Simulation summary

Task: estimate the r2SCAN+U+rVV10 result for Ni(NO3)2·6H2O (P-1).
Answer: 2p orbital population per N atom (occupied states) 1.8, N 2p-band center vs. VBM (occupied states) -7.79 eV, 1s orbital population per H atom (occupied states) 0.4, H 1s-band center vs. VBM (occupied states) -7.26 eV, 3d orbital population per Ni atom (occupied states) 8.2 and Ni 3d-band center vs. VBM (occupied states) -1.95 eV

Q: What does r²SCAN give for Ag$_{15}$In$_4$Sn (P4/mmm, No. 123)?
A: The mean Ag Bader volume is 18.3 Å^3, the mean In Bader volume is 18.4 Å^3 and the mean Sn Bader volume is 20.6 Å^3.

Task: estimate the r²SCAN result for Sc$_5$Mg$_2$Rh$_2$Ga (P4/mbm, No. 127).
Answer: 4p orbital population per Ga atom (occupied states) 2.8 and normalized first moment of the occupied Ga 4p projected density of states about E$_F$ -1.92 eV

Q: What does r²SCAN give for LaRuIrB$_2$ (I$\bar{4}$m2, No. 119)?
A: The V/N is 15.8 Å³/atom.

Q: What does r2SCAN+rVV10 shifted to the HSE06 gap give for Ba$_3$Zr$_2$S$_7$ (Cmmm, No. 65)?
A: The theoretical blueshift of the absorption onset from the bandgap is 0.93 eV, the photon energy hν at the 10 per micron onset of direct absorption is 2.37 eV, the α$_{dir}$(589 nm) is 1.5 per μm and the ideal solar cell efficiency η (thickness L = 0.5 μm, direct absorption) is 15.6 %.

Task: estimate the r2SCAN + SOC result for cubic Mg$_3$N$_2$.
Answer: valence-band spin splitting 0.00 meV, valence-band linear Rashba/Dresselhaus spin-splitting coefficient 0.00 eV Å, conduction-band spin splitting 0.00 meV and spin-splitting strength α in the conduction band 0.00 eV Å

Q: What does r²SCAN give for Li$_2$ScPuSe$_4$ (P2/m, No. 10)?
A: The effective valence band density of states (300 K) is 2.9e+19 cm⁻³, the spacing between the uppermost valence band and the next one of like spin is 0.33 eV and the energy separation between the spin-up and spin-down valence-band maxima is 1.19 eV.

Q: What does r2SCAN+rVV10 give for CuAt (I4/m)?
A: The conduction-band effective mass is 0.66 m₀.

Q: What does r²SCAN give for Y$_2$CrGaC (P4/mmm, No. 123)?
A: The electric field gradient V$_{zz}$ at Y is -14.9 ×10²¹ V/m², the η of the EFG at Y is 0.28, the electric field gradient V$_{zz}$ at Cr is -15.6 ×10²¹ V/m², the η of the EFG at Cr is 0.00, the magnitude of the Cr quadrupole coupling constant is 56.5 MHz and the max. NQR freq. (Cr) is 28.2 MHz.

Task: estimate the r2SCAN+rVV10 result for SnS (Cmcm) (remark: elastically unstable).
Answer: density 4.17 g/cm^3
Experimentally, SnS (herzenbergite, Pnma) has a density of 5.2 g/cm³ (from X-ray cell).

Task: estimate the r²SCAN result for CaZn$_3$F$_8$ (Cm, No. 8).
Answer: bulk modulus B 80 GPa

Q: What does r2SCAN+rVV10 give for Tl$_2$TcI$_4$Br$_2$ (C2/m, No. 12)?
A: The mean Tl Bader volume is 32.0 Å^3, the mean Tc Bader volume is 15.0 Å^3, the mean I Bader volume is 40.9 Å^3 and the mean Br Bader volume is 33.0 Å^3.